## RuP4 (space group C2/c)
r²SCAN results
theoretical band gap: 1.21 eV
experiment: RuP4 (r, CdP4 type, P21/c): band gap 0.38 eV (powder, 300 to 500 K, thermal gap, twice the resistivity activation energy, resistivity vs temperature)

## V2CP MAX phase (space group P63/mmc)
phonons alone in PBEsol, at 300 K results
electronic mean free path ℓ at T = 300 K: 6.8 nm

## Hg2Cd (space group P6/mmm), wavelength: 633, thickness: 10
r2SCAN, from the optical spectrum results
plasma frequency of the Drude term: 6.61 eV

## Al1 Pd1 Si1 (space group F4̄3m)
r²SCAN results
mass density: 5.54 g/cm3
energy relative to the most stable decomposition products: 113 meV per atom
cohesive energy: 4.62 eV atom⁻¹
density of states at the Fermi level: 0.32 per eV per atom

## H2 Sr2 Te1 (space group P3̄m1)
r²SCAN results
enthalpy of formation: -1.14 eV atom⁻¹

## Al2 Pd2 Sr1 (space group P4/nmm)
r²SCAN results
theoretical band gap: 0.00 eV

## K1 N3 (space group P2/m)
HSE06 results
theoretical band gap: 4.92 eV

## SrV2O6 (space group C2/m)
r2SCAN+rVV10 results
mass density: 3.62 g/cm3
energy relative to the most stable decomposition products: 41 meV per atom
cohesive energy: 6.04 eV atom⁻¹

## H6 K2 Ti1 (space group P6̄2m)
r²SCAN results
enthalpy of formation: -0.31 eV atom⁻¹

## Al1 C2 Li1 N4 (space group C2/m)
r2SCAN+rVV10 results
remark: without LO-TO splitting
highest-frequency Γ mode without LO–TO splitting: 2176 cm-1

## Br1 Cl2 In2 Rb1 (space group Immm)
HSE06 results
theoretical band gap: 2.97 eV

## P4 Si5 Zn1 (space group I4/m)
PBEsol results
net magnetization: 0.00 μ_B/atom

## Al2 Ca1 Sb2 (space group R3̄m)
r2SCAN+rVV10 results
mass density: 3.98 g/cm3
energy relative to the most stable decomposition products: 48 meV per atom
cohesive energy: 3.58 eV atom⁻¹

## Rh2 Ti1 (space group Pnma)
r²SCAN results
mass density: 9.86 g/cm3
energy relative to the most stable decomposition products: -3 meV per atom
cohesive energy: 5.97 eV atom⁻¹
density of states at the Fermi level: 0.46 per eV per atom

## AlAsO4 (space group I41md)
PBE results
highest hole effective mass in any crystal direction: 2.18 m_0
hole density-of-states effective mass: 1.48 m_0
VB1–VB2 splitting at the VBM: 0.63 eV
minimum energy spacing between the highest and second-highest valence bands near the band edge: 0.56 eV

## LiI·H₂O (space group Pmma)
rev-vdW-DF2 results
theoretical lowest direct bandgap: 3.77 eV